Computed values

- WMoTe4 (P-6m2), +4.5% biaxial strain in the (0001) plane: rev-vdW-DF2 mean in-plane stress, positive in tension 5.888 GPa
- zinc-blende gallium antimonide (F-43m, No. 216), +2.4% biaxial strain in (110), no Poisson relaxation: revPBE (remark: doubtful) mean in-plane stress, positive in tension 2.230 GPa